DFT results

Calculations on CH2/Mo(110) with rev-vdW-DF2 yield a shortest bond from adsorbate C to surface Mo of 2.17 Å, a shortest bond from adsorbate H to surface Mo of 2.02 Å and a longest C-H bond length within the adsorbate of 1.16 Å.